Compound, Method, Remark, Formation energy E_f [eV]
three-coordinate oxygen vacancy neighboring scandium in HfO₂ at a relative chemical potential Δμ(O) of −4 eV, "VASP (PBEsol, Makov-Payne)", Fermi level 2 eV below the conduction edge, 1.07
three-coordinate oxygen vacancy neighboring scandium in ZrO₂ at a relative chemical potential Δμ(O) of −3.5 eV, HSE06 hybrid DFT, Fermi level 2 eV below the conduction edge, 1.50